Computed values

With r2SCAN meta-GGA, we obtain for an interstitial H2 molecule in a-GaZnO with Ga:Zn = 1:5 (E_F = E_CBM, with respect to H2(g)) (remark: a learned potential made the glass; not checked against measurements) a formation energy SD across sites bordering voids (H2 undissociated, charge state 0) of 0.09 eV. With r2SCAN meta-GGA, we obtain for an interstitial N2 molecule in a-InGaO with In:Ga = 3:1 (E_F = E_CBM, with respect to N2(g)) (remark: a learned potential made the glass; not checked against measurements; without dispersion) a site-to-site standard deviation of the formation energy E_f in the 0 charge state (sites beside voids) of 0.24 eV. With r2SCAN meta-GGA, we obtain for a single water molecule introduced into a-In2O3 (remaining whole or reacting to form two -OH groups) (Fermi level at the conduction band minimum, against water vapour) (remark: a learned potential made the glass; not checked against measurements, and a related check on crystals missed; without dispersion) a standard deviation over sites beside voids of the formation energy (charge 0, as two hydroxyls) of 0.27 eV and a standard deviation over sites beside voids of the formation energy (charge 0, as a whole molecule) of 0.27 eV. Calculations on an interstitial H2 molecule in a-InGaZnO of composition In:Ga:Zn = 1:3:2 (E_F = E_CBM, with respect to H2(g)) with HSE06 hybrid DFT (remark: a learned potential made the glass; not checked against measurements) yield a formation energy SD across sites bordering voids (H2 undissociated, charge state 0) of 0.09 eV. With HSE06 hybrid DFT, we obtain for an interstitial N2 molecule in a-InGaZnO of composition In:Ga:Zn = 4:2:3 (E_F = E_CBM, with respect to N2(g)) (remark: a learned potential made the glass; not checked against measurements; without dispersion) a site-to-site standard deviation of the formation energy E_f in the 0 charge state (sites beside voids) of 0.40 eV. Calculations on an interstitial H2 molecule in a-GaZnO with Ga:Zn = 1:1 (E_F = E_CBM, with respect to H2(g)) with DD-PBE0 (remark: a learned potential made the glass; not checked against measurements) yield a formation energy SD across sites bordering voids (H2 undissociated, charge state 0) of 0.10 eV. With DD-PBE0, we obtain for an interstitial O2 molecule in a-InGaZnO of composition In:Ga:Zn = 4:1:1 (E_F = E_CBM, with respect to O2(g)) (remark: a learned potential made the glass; not checked against measurements, and a related check on crystals missed; without dispersion) a site-to-site standard deviation of the formation energy E_f in the 0 charge state (sites beside voids) of 0.31 eV, a site-to-site standard deviation of the formation energy E_f in the -1 charge state (sites beside voids) of 0.35 eV and a site-to-site standard deviation of the formation energy E_f in the -2 charge state (sites beside voids) of 0.30 eV. Calculations on one added water molecule (whole or as two hydroxyls) in amorphous In-Ga oxide (In:Ga = 1:1) (Fermi level at the conduction band minimum, against water vapour) with HSE06 (relaxed in HSE06) (remark: a learned potential made the glass; not checked against measurements, and a related check on crystals missed; without dispersion) yield a standard deviation over sites beside voids of the formation energy (charge 0, as two hydroxyls) of 0.23 eV and a standard deviation over sites beside voids of the formation energy (charge 0, as a whole molecule) of 0.29 eV. With HSE06 hybrid DFT, we obtain for an interstitial O2 molecule in a-InZnO with In:Zn = 1:5 (E_F = E_CBM, with respect to O2(g)) (remark: a learned potential made the glass; not checked against measurements, and a related check on crystals missed; without dispersion) a site-to-site standard deviation of the formation energy E_f in the -1 charge state (sites beside voids) of 0.66 eV and a site-to-site standard deviation of the formation energy E_f in the -2 charge state (sites beside voids) of 0.73 eV. With r2SCAN meta-GGA, we obtain for an interstitial O2 molecule in a-InGaZnO of composition In:Ga:Zn = 2:1:3 (E_F = E_CBM, with respect to O2(g)) (remark: a learned potential made the glass; not checked against measurements, and a related check on crystals missed; without dispersion) a site-to-site standard deviation of the formation energy E_f in the 0 charge state (sites beside voids) of 0.53 eV, a site-to-site standard deviation of the formation energy E_f in the -1 charge state (sites beside voids) of 0.38 eV and a site-to-site standard deviation of the formation energy E_f in the -2 charge state (sites beside voids) of 0.31 eV. Calculations on the H2O/2OH defect from one additional water molecule in amorphous In-Ga-Zn-O (cation composition 5:1:3) (Fermi level at the conduction band minimum, against water vapour) with HSE06 (relaxed in HSE06) (remark: a learned potential made the glass; not checked against measurements, and a related check on crystals missed; without dispersion) yield a standard deviation over sites beside voids of the formation energy (charge 0, as two hydroxyls) of 0.33 eV and a standard deviation over sites beside voids of the formation energy (charge 0, as a whole molecule) of 0.29 eV. With HISS, we obtain for an interstitial N2 molecule in a-InGaZnO of composition In:Ga:Zn = 5:1:6 (E_F = E_CBM, with respect to N2(g)) (remark: a learned potential made the glass; not checked against measurements; without dispersion) a site-to-site standard deviation of the formation energy E_f in the 0 charge state (sites beside voids) of 0.29 eV. Calculations on an interstitial H2 molecule in a-InZnO with In:Zn = 5:1 (E_F = E_CBM, with respect to H2(g)) with HISS (remark: a learned potential made the glass; not checked against measurements) yield a formation energy SD across sites bordering voids (H2 undissociated, charge state 0) of 0.13 eV. Calculations on one added water molecule (whole or as two hydroxyls) in amorphous InGaZnO4 of low density (5.24 g/cm³) (Fermi level at the conduction band minimum, against water vapour) with DD-PBE0 (remark: a learned potential made the glass; not checked against measurements, and a related check on crystals missed; without dispersion) yield a standard deviation over sites beside voids of the formation energy (charge 0, as two hydroxyls) of 0.21 eV and a standard deviation over sites beside voids of the formation energy (charge 0, as a whole molecule) of 0.23 eV. With HSE06 (relaxed in HSE06), we obtain for an interstitial O2 molecule in amorphous In-Ga-Zn oxide (In:Ga:Zn = 1:3:6) (Fermi level at the conduction band minimum, against O2 gas) (remark: a learned potential made the glass; not checked against measurements, and a related check on crystals missed; without dispersion) a site-to-site standard deviation of the formation energy E_f in the 0 charge state (sites beside voids) of 0.41 eV, a site-to-site standard deviation of the formation energy E_f in the -1 charge state (sites beside voids) of 0.26 eV and a site-to-site standard deviation of the formation energy E_f in the -2 charge state (sites beside voids) of 0.44 eV. Calculations on an interstitial H2 molecule in amorphous In-Ga-Zn oxide (In:Ga:Zn = 10:1:1) (Fermi level at the conduction band minimum, against H2 gas) with HSE06 (relaxed in HSE06) (remark: a learned potential made the glass; not checked against measurements) yield a formation energy SD across sites bordering voids (H2 undissociated, charge state 0) of 0.17 eV. Calculations on an interstitial H2 molecule in a-InGaO with In:Ga = 2:1 (E_F = E_CBM, with respect to H2(g)) with HSE06 hybrid DFT (remark: a learned potential made the glass; not checked against measurements) yield a formation energy SD across sites bordering voids (H2 undissociated, charge state 0) of 0.12 eV. With HSE06 hybrid DFT, we obtain for an interstitial O2 molecule in a-InGaZnO of composition In:Ga:Zn = 3:1:2 (E_F = E_CBM, with respect to O2(g)) (remark: a learned potential made the glass; not checked against measurements, and a related check on crystals missed; without dispersion) a site-to-site standard deviation of the formation energy E_f in the 0 charge state (sites beside voids) of 0.68 eV, a site-to-site standard deviation of the formation energy E_f in the -1 charge state (sites beside voids) of 0.30 eV and a site-to-site standard deviation of the formation energy E_f in the -2 charge state (sites beside voids) of 0.38 eV. With HISS, we obtain for one added water molecule (whole or as two hydroxyls) in amorphous In-Ga oxide (In:Ga = 1:2) (Fermi level at the conduction band minimum, against water vapour) (remark: a learned potential made the glass; not checked against measurements, and a related check on crystals missed; without dispersion) a standard deviation over sites beside voids of the formation energy (charge 0, as two hydroxyls) of 0.55 eV and a standard deviation over sites beside voids of the formation energy (charge 0, as a whole molecule) of 0.33 eV. Calculations on an interstitial N2 molecule in a-InZnO with In:Zn = 1:3 (E_F = E_CBM, with respect to N2(g)) with HISS (remark: a learned potential made the glass; not checked against measurements; without dispersion) yield a site-to-site standard deviation of the formation energy E_f in the 0 charge state (sites beside voids) of 0.46 eV. With HISS, we obtain for an interstitial H2 molecule in amorphous Ga-Zn oxide (Ga:Zn = 2:1) (Fermi level at the conduction band minimum, against H2 gas) (remark: a learned potential made the glass; not checked against measurements) a formation energy SD across sites bordering voids (H2 undissociated, charge state 0) of 0.10 eV. With r2SCAN meta-GGA, we obtain for an interstitial H2 molecule in a-InZnO with In:Zn = 2:1 (E_F = E_CBM, with respect to H2(g)) (remark: a learned potential made the glass; not checked against measurements) a standard deviation over sites beside voids of the formation energy (charge 0, where H2 splits as it settles) of 0.28 eV and a formation energy SD across sites bordering voids (H2 undissociated, charge state 0) of 0.06 eV. Calculations on an interstitial N2 molecule in a-InGaZnO of composition In:Ga:Zn = 3:2:1 (E_F = E_CBM, with respect to N2(g)) with HSE06 hybrid DFT (remark: a learned potential made the glass; not checked against measurements; without dispersion) yield a site-to-site standard deviation of the formation energy E_f in the 0 charge state (sites beside voids) of 0.46 eV. With HSE06 hybrid DFT, we obtain for an interstitial N2 molecule in a-InGaZnO of composition In:Ga:Zn = 2:2:1 (E_F = E_CBM, with respect to N2(g)) (remark: a learned potential made the glass; not checked against measurements; without dispersion) a site-to-site standard deviation of the formation energy E_f in the 0 charge state (sites beside voids) of 0.54 eV.